DFT results

When SnMoN (Pmc2₁, no. 26) is calculated with r2SCAN+rVV10, the mean atomic volume is 15.5 Å3/atom.

When Li₂IrTeSe₅ (P-1, no. 2) is calculated with r2SCAN meta-GGA, the mean atomic volume is 21.4 Å3/atom.